Computed values

Crystal	Symmetry	Case	Method	Remark	Result
amorphous In-Zn-O with In:Zn = 1:2	-	In atom (with a share of the trapped electrons; neighbours O at 2.21, 2.24, 2.31 and 2.33 Å; nearest metal In at 3.16 Å; 3.2 Å from the defect) at interstitial H (charge -1; as a hydroxyl; nearest metals Zn at 2.2 Å, Zn at 2.4 Å, Zn at 2.5 Å, Zn at 2.5 Å and Zn at 2.6 Å)	HSE06 ΔSCF on r2SCAN geometries	not checked against measurements; a learned potential made the glass; it may ionize in a larger cell; metals trap two of the electrons, and in HSE06 such forms are almost never as stable as charge +1; includes a lasting rearrangement of the glass; without the cell's charged background, about 0.2 eV higher per unit of positive charge	In 3d core-level binding energy shift relative to the In average in the defect-free film -0.69 eV
saddle point for C migration into the Si/Ti-terminated (210) surface of TiSi	-	axes b < c < a, 1.0 C atoms/nm², between its most stable site up to 2.15 Å deep and that 2.15 to 4.3 Å deep	rev-vdW-DF2	-	maximal displacement magnitude among host atoms 0.33 Å; host-lattice strain energy 0.88 eV
a Ga dangling bond (backed by three N) near the interface of SiO2 on the polar faces of GaN	-	0.7 Å into the GaN from interface 1, the Ga face, (0001), of GaN against SiO2, total charge 0, reaction: among the atoms of Ga-H + HF, a step that breaks Ga-O and F-H and forms Ga-F and H-H	r2SCAN+rVV10	one path at one site in one model; a more direct path may be much lower; the H2 is bound to the site; an end point may not be fully relaxed; the top is that of the reactants' approach, before the bond breaks; more than one step, with one saddle converged; the path dips below its end; not checked against measurements	reverse energy barrier 0.94 eV
Ta	Im-3m	Zn on Ta's site at the ⟨100⟩ edge dislocation, Burgers vector ⟨100⟩, line along ⟨011⟩, glide plane (011), one defect per 9.3 Å of line	RPBE on PBEsol geometries	the same calculation in r2SCAN missed its lab check	binding energy to the dislocation (positive = attractive) 1.29 eV
C	Fd-3m	Mg on C's site next to Si on C's site, charge -1, spin 1/2, about Cs symmetry, nucleus: Mg with 9 C at 1.80 to 2.22 Å and 1 Si at 2.22 Å, part of the defect, 1.8 Å from the atom with the most spin	PBEsol on HSE06 geometries	the isotropic part lacks core polarization	isotropic part of the ²⁵Mg hyperfine tensor 2.25 MHz; axial component b of the ²⁵Mg hyperfine tensor (A_∥ = A_iso + 2b) -1.94 MHz
diffusion of the interstitial H along the coincidence interface of RuAl(110) with Ti-terminated TiN(111)	-	matched at 13:21 surface cells, rotated by 11.3°, TiN strained by 1.7% and -1.2%	DFT-PBEsol	the same calculation in r2SCAN missed its lab check; an idealized interface	migration energy along [001] 0.69 eV; migration energy along [1-10] 0.69 eV; excess migration barrier over bulk for the easiest direction 0.51 eV; migration barrier in the easiest direction minus the bulk's, plus the segregation energy -0.15 eV
amorphous InGaZnO_x (In/Ga/Zn molar ratio 2/1/2)	-	Zn atom (bonded to 4 O; 2.39 Å from the defect) at interstitial H (charge +1; as a hydroxyl; nearest metals Zn at 2.4 Å, Zn at 2.4 Å, In at 2.5 Å, In at 2.6 Å and Ga at 2.7 Å)	LAK on r2SCAN geometries	such values missed their lab check; a learned potential made the glass	⁶⁷Zn NQCC (C_Q) -17.0 MHz
Mo-N scission by HF2⁻ at an oxidized Mo nitride surface (aqueous, cluster model MoO2(OH)-NHMoO2OH)	-	3 additional explicit H₂O, etchant at 1 mol L⁻¹, path starting with binding of the new group at the metal center	LC-ωPBE-D3(BJ)/SMD//B3LYP-D4	this method missed its lab check; another path, with a much lower barrier, may be taken instead; the metal has fewer neighbors than in many solids, so may react far more easily than its film; the metal may hold too few waters; ωB97M-V's barriers on metals are below measured ones; forms with a further bridge, which can be much lower, were left out	ΔG‡ at 25 °C (maximum rise in G from the reactants or any prior minimum) 24.9 kJ/mol; log10(k_Eyring/s⁻¹) per bond at 25 °C with 1 mol/L etchant 8.4
surface dissociation step CH2CNH* + * → CH2CN* + H* on Co/Si-terminated CoSi2(110)	-	-	harmonic transition-state theory on optB88-vdW//rev-vdW-DF2	the same calculation in rev-vdW-DF2 missed its lab check on barriers	decadic logarithm of the forward rate coefficient in s⁻¹ at 200 °C 1.3; decadic logarithm of the forward rate coefficient in s⁻¹ at 300 °C 3.4; decadic logarithm of the forward rate coefficient in s⁻¹ at 400 °C 4.9; log10 of the reverse rate constant in s⁻¹ at 300 °C, per site at unit coverages 7.0; log10 of the reactive sticking probability at 300 °C 0.0
water-induced splitting of the Si–N linkage of Si(OH)3-NHSi(NH2)3 (a molecular model of silicon nitride) in aqueous media	-	+3 explicit H2O, pure H2O, associative	r2SCAN-D4/SMD//B3LYP-D4	this method missed its lab check; ωB97M-V's Si-N barriers are far below those from measured etch rates	ΔG‡ at 25 °C (maximum rise in G from the reactants or any prior minimum) 65.4 kJ/mol; common logarithm of the transition-state theory (TST) rate per bond per second in pure water at 25 °C 1.3
amorphous In-Ga-Zn oxide (In:Ga:Zn = 4:1:1)	-	In atom (bonded to 5 O; 3.14 Å from the defect) at an O vacancy (charge +2; the missing O was bonded to 3 In; nearest metals In at 2.3 Å, In at 2.5 Å, In at 2.8 Å, In at 3.0 Å and In at 3.1 Å)	DFT-r2SCAN	such values missed their lab check, which had only other elements; a learned potential made the glass	¹¹⁵In NMR quadrupolar coupling parameter C_Q 295 MHz; electric-field-gradient (EFG) asymmetry η 0.81
Ta4N5	I4/m	point defect Hf(Ta)	DFT-r2SCAN	-	Bader charge on Hf 2.24 e; local magnetic moment on Hf 0 μB; defect relaxation volume 2.7 Å3; shortest hafnium-nitrogen distance 2.13 Å